First-principles data

[r2SCAN+rVV10] aluminum(110) (Fm-3m)/lanthanum oxysulfide (0001) (P-3m1) interface, lattice match 3 (remark: this method failed a lab check: work of separation): work per unit area to separate the interface into two free surfaces = 0.941 J/m2